polar Pca2₁ phase of HfO$_2$ with 12.5 cat.% Al and 12.5 cat.% Ta, fully relaxed (zero stress), one Hf$_{24}$Al$_4$Ta$_4$O$_{64}$ SQS realization, single ferroelectric domain, Voigt axes 1 ∥ long lattice vector and 3 ∥ P counted from fluorite by r2SCAN+rVV10 (remark: not checked against measurements) => elastic constant C11 210 GPa, elastic constant C22 373 GPa, elastic constant C33 353 GPa, elastic constant C23 111 GPa, elastic constant C13 28 GPa, elastic constant C12 79 GPa
polar orthorhombic (Pca21) ZrO2 with Lu on 6.25% of the cation sites and compensating vacancies on 1.56% of the O sites, (001) film at +2% biaxial strain, one quasi-random Zr30Lu2O63 cell, single domain, axis 1 the long one and 3 along the polarization as counted from fluorite by PBEsol (remark: not checked against measurements) => elastic constant C11 249 GPa, elastic constant C22 338 GPa, elastic constant C33 328 GPa, elastic constant C23 107 GPa, elastic constant C13 78 GPa, elastic constant C12 80 GPa
(Be, Ti)-codoped w-AlN with Be on 25% and Ti on 25% of cation sites, 0 GPa, Al$_{24}$Be$_{12}$Ti$_{12}$N$_{48}$ quasirandom supercell, single configuration, one polar domain by PBEsol (remark: not checked against measurements; linear only in small strains) => elastic constant C11 308 GPa, elastic constant C12 145 GPa, elastic constant C13 128 GPa, elastic constant C33 186 GPa, elastic constant C44 107 GPa
wurtzite GaN with 8.33% La on the cation sublattice, (0001) film, biaxial strain ε = 0%, one Ga$_{44}$La$_4$N$_{48}$ quasirandom cell, no domain walls by PBEsol (remark: not checked against measurements) => elastic constant C11 288 GPa, elastic constant C12 124 GPa, elastic constant C13 100 GPa, elastic constant C33 316 GPa, elastic constant C44 75 GPa
wurtzite GaN with Y on 50% of the cation sites, stress-free, one quasi-random Ga24Y24N48 cell, single domain by LDA (remark: not checked against measurements) => elastic constant C11 191 GPa, elastic constant C12 129 GPa, elastic constant C13 118 GPa, elastic constant C33 164 GPa, elastic constant C44 65 GPa
gallium-doped Hf$_{0.75}$Zr$_{0.25}$O$_2$ in the polar Pca2_1 phase, Ga on 6.25% of cation sites with compensating V_O on 1.56% of O sites, fully relaxed (zero stress), one Hf$_{23}$Zr$_7$Ga$_2$O$_{63}$ SQS realization, single ferroelectric domain, Voigt axes 1 ∥ long lattice vector and 3 ∥ P counted from fluorite by r²SCAN (remark: not checked against measurements) => elastic constant C11 321 GPa, elastic constant C22 389 GPa, elastic constant C33 399 GPa, elastic constant C23 130 GPa, elastic constant C13 95 GPa, elastic constant C12 122 GPa
antimony-doped Hf$_{0.5}$Zr$_{0.5}$O$_2$ in the polar Pca2_1 phase, Sb on 12.5% of cation sites with compensating V_O on 3.12% of O sites, fully relaxed (zero stress), one Hf$_{14}$Zr$_{14}$Sb$_4$O$_{62}$ SQS realization, single ferroelectric domain, Voigt axes 1 ∥ long lattice vector and 3 ∥ P counted from fluorite by HSE06 (remark: not checked against measurements) => elastic constant C11 231 GPa, elastic constant C22 320 GPa, elastic constant C33 310 GPa, elastic constant C23 100 GPa, elastic constant C13 59 GPa, elastic constant C12 101 GPa
wurtzite GaN with 25% Yb on the cation sublattice, 0 GPa, Ga$_{36}$Yb$_{12}$N$_{48}$ quasirandom supercell, single configuration, one polar domain by r²SCAN (remark: not checked against measurements) => elastic constant C11 273 GPa, elastic constant C12 131 GPa, elastic constant C13 115 GPa, elastic constant C33 253 GPa, elastic constant C44 75 GPa
(Mg, Zr)-codoped w-GaN with Mg on 8.33% and Zr on 8.33% of cation sites, (0001) film, biaxial strain ε = -2%, one Ga$_{40}$Mg$_4$Zr$_4$N$_{48}$ quasirandom cell, no domain walls by r2SCAN+rVV10 (remark: not checked against measurements) => elastic constant C11 347 GPa, elastic constant C12 161 GPa, elastic constant C13 116 GPa, elastic constant C33 362 GPa, elastic constant C44 77 GPa
polar Pca2₁ phase of Hf$_{0.5}$Zr$_{0.5}$O$_2$ with 6.25 cat.% Ca and 6.25 cat.% W, fully relaxed (zero stress), one Hf$_{14}$Zr$_{14}$Ca$_2$W$_2$O$_{64}$ SQS realization, single ferroelectric domain, Voigt axes 1 ∥ long lattice vector and 3 ∥ P counted from fluorite by r²SCAN (remark: not checked against measurements) => elastic constant C11 313 GPa, elastic constant C22 370 GPa, elastic constant C33 367 GPa, elastic constant C23 119 GPa, elastic constant C13 91 GPa, elastic constant C12 117 GPa
wurtzite AlN with 16.7% La on the cation sublattice, 0 GPa, Al$_{40}$La$_8$N$_{48}$ quasirandom supercell, single configuration, one polar domain by LDA (remark: not checked against measurements) => elastic constant C11 280 GPa, elastic constant C12 137 GPa, elastic constant C13 110 GPa, elastic constant C33 299 GPa, elastic constant C44 75 GPa
wurtzite ZnO with Ca on 8.33% of the cation sites, (0001) film at +3% biaxial strain, one quasi-random Zn44Ca4O48 cell, single domain by LDA (remark: not checked against measurements) => elastic constant C11 201 GPa, elastic constant C12 120 GPa, elastic constant C13 107 GPa, elastic constant C33 149 GPa, elastic constant C44 44 GPa
wurtzite Al$_{0.67}$Sc$_{0.33}$N with 8.33% La on the cation sublattice, (0001) film, biaxial strain ε = -1%, one Al$_{28}$Sc$_{16}$La$_4$N$_{48}$ quasirandom cell, no domain walls by PBEsol (remark: not checked against measurements) => elastic constant C11 246 GPa, elastic constant C12 139 GPa, elastic constant C13 119 GPa, elastic constant C33 209 GPa, elastic constant C44 70 GPa
(Ca, Si)-codoped w-GaN with Ca on 16.7% and Si on 16.7% of cation sites, (0001) film, biaxial strain ε = -2%, one Ga$_{32}$Ca$_8$Si$_8$N$_{48}$ quasirandom cell, no domain walls by r²SCAN (remark: not checked against measurements) => elastic constant C11 305 GPa, elastic constant C12 141 GPa, elastic constant C13 101 GPa, elastic constant C33 308 GPa, elastic constant C44 70 GPa
wurtzite AlN with 16.7% Lu on the cation sublattice, (0001) film, biaxial strain ε = 0%, one Al$_{40}$Lu$_8$N$_{48}$ quasirandom cell, no domain walls by PBEsol (remark: not checked against measurements) => elastic constant C11 314 GPa, elastic constant C12 138 GPa, elastic constant C13 120 GPa, elastic constant C33 266 GPa, elastic constant C44 95 GPa
(Be, Ti)-codoped w-GaN with Be on 16.7% and Ti on 16.7% of cation sites, 0 GPa, Ga$_{32}$Be$_8$Ti$_8$N$_{48}$ quasirandom supercell, single configuration, one polar domain by HSE06 (remark: not checked against measurements) => elastic constant C11 329 GPa, elastic constant C12 130 GPa, elastic constant C13 110 GPa, elastic constant C33 316 GPa, elastic constant C44 93 GPa